DFT results

hybrid DFT (HSE06) run on Mg2O4V in #227, Pd-on-Mg substitution, sublattice concentration 1/16 finished: net spin magnetic moment per cell = 6 μ_B, highest spin magnetic moment among all atomic sites = 1.115 μ_B
DFT (r2SCAN) run on As3GaLa2Rh4 in #21, Pd-on-Rh substitution (site 2 of 3), sublattice concentration 1/12 finished: average DOS within approximately ±0.4 eV of the Fermi level = 0.612 states/eV per atom
HISS run on Au6NiPd in #139, (100) facet, slab thickness = 6.0 Å finished: average DOS within approximately ±0.2 eV of the Fermi level = 0.285 states/eV per atom, spin polarization near the Fermi level = -1.54 %, highest spin magnetic moment among all atomic sites = 1.028 μ_B
DFT (PBEsol) run on As2OSi2 in #36 finished: formation energy from the elements = -0.69 eV atom⁻¹
hybrid DFT (HSE06) run on CdLaPd in #157, Au-on-Pd substitution (next to 3 Cd and 6 La), sublattice concentration 1/9 (remark: doubtful: it includes the strain energy of another functional's geometry) finished: ΔE_sub = 0.30 eV
vdW-DF-cx run on CN2Nb3 in #36, neutral missing Nb atom (next to 1 C and 5 N), 24-atom supercell finished: average DOS within approximately ±0.4 eV of the Fermi level = 0.352 states/eV per atom
SCAN run on Bi3SbSe3Te3 in #8, As-on-Bi substitution (site 1 of 3), sublattice concentration 1/12 finished: calculated largest Eg near the Fermi energy = 0.336 eV, calculated gap between the highest occupied and lowest unoccupied levels = 0.336 eV
hybrid DFT (HSE06) run on BaNi2O7Sn2 in #139, neutral missing O atom (3-fold site), 24-atom supercell, elemental reference states (remark: not the ground state; doubtful: it includes the strain energy of another functional's geometry) finished: formation enthalpy = 4.64 eV
DFT (r2SCAN) run on Mn2Ga2Si in P-3m1 finished: unit cell dimension a = 4.055 Å, cell parameter along the c axis = 5.082 Å, ρ_calc = 6.364 g cm⁻³, mean NN distance = 2.456 Å, shortest interatomic distance d_min = 2.415 Å
DFT (PBEsol) run on IrO4Ti in #109 finished: K0 = 260 GPa
DFT (PBEsol) run on MoRu2 in P63/mmc, (0001) surface, 6.5 Å film finished: workfunction = 4.77 eV
DFT (LDA) run on NNp2Sb in #166, (11-20) facet, slab thickness = 6.7 Å (remark: doubtful: it includes the strain energy of another functional's geometry) finished: surface energy σ = 1.40 J/m^2